First-principles data

Fe2RuAl3 (P4/mmm)
functional: hybrid DFT (HSE06)
remark: doubtful: it relaxed to a cell whose proportions differ from the given one's by over 8%
mean atomic volume: 13.3 Å3/atom

ordered Ga0.5Al0.5N (Pmmn), sheared by +4.5% between the [010] and [001] axes
functional: hybrid DFT (HSE06)
calculated lowest direct bandgap: 3.553 eV

Sn3SeS5 (P3m1), (0001) plane strained biaxially by +1.5%, remaining dimensions unchanged
functional: HSE06+D3(BJ)
lowest zone-centre optic mode frequency (negative when imaginary): 25.21 1/cm

Ba2SbNbO6 (C2/m)
functional: DD-RSH-CAM
calculated lowest direct bandgap: 2.648 eV